Simulation summary

- diamond-cubic Ge (Fd-3m), As on Ge's site next to C on Ge's site, net spin 1 μB at charge 0 and 0 μB at charge -1: HISS (remark: the pair isn't bound at some charges) configuration coordinate displacement ΔQ for the 0/-1 transition 1.52 amu^½ Å, ΔR_max between charge states 0 and -1 0.14 Å
- the reaction iPr-dad* → CH3CH(CH3)NCHCHNC(CH3)CH3* + H* on Ni(111), iPr-dad: 1,4-diisopropyl-1,4-diazabutadiene: harmonic transition-state theory on optB88-vdW//rev-vdW-DF2 (remark: the same calculation in rev-vdW-DF2 missed its lab check on barriers) log10 k_fwd (s⁻¹) at 200 °C 5.7, log10 k_fwd (s⁻¹) at 300 °C 6.9, log10 k_fwd (s⁻¹) at 400 °C 7.8, log₁₀(k_−1/s⁻¹), reverse step, per site with θ = 1 for each reacting adsorbate, T = 300 °C 3.9, log10 of the reactive sticking coefficient at 300 °C 0.0